At the LAK on r2SCAN geometries level, an O atom (bonded to 3 In and 1 Zn; 2.85 Å from the defect) at an O vacancy (charge 0; the missing O was bonded to 2 In and 2 Zn; nearest metals In at 2.1 Å, In at 2.1 Å, Zn at 2.5 Å, Zn at 2.6 Å and Ga at 3.7 Å) in low-density a-InGaZnO4 (ρ = 5.24 g/cm³) (remark: such values missed their lab check; a learned potential made the glass; includes a lasting rearrangement of the glass) shows a C_Q (e²qQ/h) of ¹⁷O of -1.99 MHz.